Computed values

rev-vdW-DF2 gives the band of the rock of CH3 bonded to C (mixed with the Hf-O stretch of O bonded to C and Hf; the 3rd highest in wavenumber of 3 such; one mode per cell) at the reacting site after the step O-HfCl3* + iPrOH → O-HfCl2(OiPr)* + HCl (earlier: HfCl4 binds at O-H and loses Cl as HCl) on (101)-oriented alpha-cristobalite SiO$_2$ with 4.9 Q3 Si-OH surface sites per nm² (cell area 1.6 nm²) (remark: such values missed their lab check in r2SCAN+rVV10; the product may have lower forms) a harmonic normal-mode frequency of 546 cm^-1.